Compound, Space group, Method, Result
FeMn2O6W, "P1, no. 1", r2SCAN+U, hole effective mass m_h* at 31° from [010] 19 m₀; m_h at 37° to [100] 38 m₀
C6H4Ag2N4, "P21/c, no. 14", r2SCAN+rVV10, m* of holes at 20° from the normal to (100) 1.7 m₀; effective mass of holes in the b direction 2.8 m₀; hole eff. mass (20° from c) 10 m₀
BiRb, "P21/c, no. 14", r2SCAN+rVV10, effective mass of holes in the b direction 0.63 m₀; hole eff. mass (4° from c) 4.5 m₀; m* of holes at 4° from the normal to (100) 8.0 m₀
C17H18N2O2, P-1, r2SCAN+rVV10, m_h* (∥ a) 4.8 m₀